crystal; symmetry; system; functional; remark; CBM effective mass [m_e]
Na₂CO₃; #12; +2% biaxial strain in the (010) plane, other dimensions held; GGA-PBE; -; 0.61
GeSiO4; P-421m; at 2.5 GPa; GGA-PBE; -; 0.36
delafossite-type TaCuN₂; -; +1.6% biaxial strain in the (10-10) plane; RPBE+U; doubtful; 0.42
CuPF4; R-3m; -; r²SCAN; -; 1.30
Si₂GeO₆; #5; -; RPBE; -; 0.67
CuK₂As; #63; -; GGA-PBEsol; -; 0.38
ordered PbS₀.₅Se₀.₅; #129; +0.75% biaxial strain in the (001) plane; WC; -; 0.13
Mo₂W₂S₇Se; #8; +2.4% biaxial strain in the (100) plane; PBE+D3(BJ); -; 0.68
ZrGeSiO₆; #3; at 5 GPa; r²SCAN; -; 0.62
CuNaBr₂; #166; -; GGA-PBEsol; -; 0.24
rhodochrosite (MnCO3); R-3c; -; LAK; -; 1.29
Ta₂HfSrO₈; #8; +1.5% biaxial strain in the (001) plane, other dimensions held; GGA-PBEsol; -; 1.20
ordered Hf₀.₇₅Zr₀.₂₅O₂; #111; -; LDA; -; 0.83
BiSbSe₃; -; nanosheet; GGA-PBE; -; 0.12
ordered Sn₀.₅Si₀.₅O₂; #216; -; rSCAN; -; 0.50
AlGaInP₃; #156; +3.6% shear strain between [1-100] and [0001]; PW91; -; 0.10
In2SeS; P-6m2; -; PBE+D3; -; 0.09
ScAlZrO5; Amm2; at 6 GPa; LDA; -; 1.79
InAlLi₂Te₄; #82; -; r²SCAN; -; 0.53
ordered In₀.₅Ga₀.₅Se; -; nanosheet; GGA-PBE; -; 0.17
MoW₂O₉; #65; +0.8% uniaxial strain along [001]; GGA-PBE; doubtful: the gap is so narrow that the bands may be inverted; 0.23
ZrMg₂SiO₆; #146; on the lattice of Mg2TiSiO6; PBE+U; doubtful; 2.18
AsNbO4; Cmmm; on the lattice of SbNbO4; LDA; -; 0.42
LaLuO3; P3m1; on the lattice of LaScO3; GGA-PBE; doubtful; 1.22